Simulation summary

[r2SCAN, for the best-conducting or the mean polarisation] CaMg4Hg (Cmcm, No. 63): lowest plasmon energy for the most conductive or the average polarisation = 10.08 eV
[r2SCAN, for the best-conducting or the mean polarisation] Sc2NH (R-3m, No. 166): lowest plasmon energy for the most conductive or the average polarisation = 14.45 eV
[PBEsol, for the best-conducting or the mean polarisation] MgHgIn (P4mm, No. 99), wavelength: 300, thickness: 10: lowest plasmon energy for the most conductive or the average polarisation = 9.86 eV
[r2SCAN+rVV10, for the best-conducting or the mean polarisation] LuSe3 (Cmcm, No. 63): lowest plasmon energy for the most conductive or the average polarisation = 1.93 eV
[PBEsol, for the best-conducting or the mean polarisation] Ca2Mg2Zn (I4/mmm, No. 139), wavelength: 250, thickness: 10: lowest plasmon energy for the most conductive or the average polarisation = 10.55 eV
[PBEsol, for the best-conducting or the mean polarisation] Ta2BeSi (Amm2), wavelength: 633, thickness: 10 (remark: above a zero of ε1 at 0.85 eV that is too damped to count): lowest plasmon energy for the most conductive or the average polarisation = 20.53 eV
[r2SCAN+rVV10, for the best-conducting or the mean polarisation] Ca3Ga2Ge (Cmcm, No. 63): lowest plasmon energy for the most conductive or the average polarisation = 12.46 eV
[r2SCAN, for the best-conducting or the mean polarisation] LuAgPb (F-43m, No. 216), wavelength: 633, thickness: 10: lowest plasmon energy for the most conductive or the average polarisation = 11.74 eV
[r2SCAN, for the best-conducting or the mean polarisation] SrLuPd (P-62m, No. 189): lowest plasmon energy for the most conductive or the average polarisation = 10.65 eV
[PBE, for the best-conducting or the mean polarisation] Li2PtSn (F-43m, No. 216), wavelength: 633, thickness: 10: lowest plasmon energy for the most conductive or the average polarisation = 12.46 eV
[r2SCAN, for the best-conducting or the mean polarisation] RbKSn4 (F-43m, No. 216) (remark: above a zero of ε1 at 3.88 eV that is too damped to count): lowest plasmon energy for the most conductive or the average polarisation = 11.50 eV
[r2SCAN, for the best-conducting or the mean polarisation] PdO2 (P42/mnm): lowest plasmon energy for the most conductive or the average polarisation = 8.84 eV